{"compound": "monoclinic C6H14O5", "space_group": "C2, #5", "system": "at 4.5 gigapascals", "method": "r²SCAN+D3(BJ)", "harmonic mean of the directional hole effective masses [mₑ]": 1.867}
{"compound": "monoclinic aluminum niobate", "system": "shear strain of +1.5% between the [100] and [010] directions", "method": "HSE06+BSE", "lowest direct exciton binding energy [eV]": 1.104, "spectral position of the lowest-energy bright exciton [eV]": 4.531, "n(589 nm) with excitonic effects": 2.075}
{"compound": "tetragonal NbCo2Ag", "space_group": "P4/mmm, #123", "system": "P4/mmm site ordering, fraction of unlike pairs = 67%", "method": "r²SCAN", "reflectivity at 589 nm [%]": 68.44, "n at 589 nm": 4.897, "imaginary refractive index (589 nm)": 5.224, "n at 193 nm": 1.339, "imaginary refractive index (193 nm)": 1.887}
{"compound": "tetragonal MgTiN2", "space_group": "I-42d, #122", "method": "GGA-PBEsol", "εs": 12.9}
{"compound": "monoclinic NiTlSe", "space_group": "C2/m, #12", "method": "PET-OMat-S (machine-learned potential)", "remark": "without LO-TO splitting", "highest-frequency Γ mode without LO–TO splitting [cm-1]": 282}
{"compound": "AsOF", "space_group": "Cc", "system": "at 2 GPa", "method": "HSE06+D3", "calculated bandgap [eV]": 5.42}
{"compound": "monoclinic SrCuF6", "space_group": "C2/m, #12", "system": "lattice fixed to that of CaCuF6", "method": "r²SCAN", "calculated bandgap [eV]": 0.00}
{"compound": "monoclinic Mo3WO12", "space_group": "Cm, #8", "system": "(001) plane strained biaxially by +2%", "method": "DFT-LDA", "remark": "doubtful", "me* [mₑ]": 1.14}